DFT results

crystal & symmetry & functional & lowest optical phonon at the zone centre (negative if imaginary) [cm⁻¹] \\
\hline
tetragonal MoNi$_{2}$Al intermetallic & P4/mmm, tetragonal & r2SCAN meta-GGA & 160.4 \\